Computed values

C12H12BrIO2 (P-1) by r2SCAN+rVV10 -> electrons per atom (filled shells, I 5p) 5.0, band centre from the valence band top (filled shells, I 5p) -0.93 eV, electrons per atom (filled shells, Br 4p) 5.0, band centre from the valence band top (filled shells, Br 4p) -2.00 eV
Ba1 Ge1 S4 Si1 (P2_1/m, no. 11) by r2SCAN+rVV10 -> electrons per atom (filled shells, S 3p) 4.8, band centre from the valence band top (filled shells, S 3p) -2.28 eV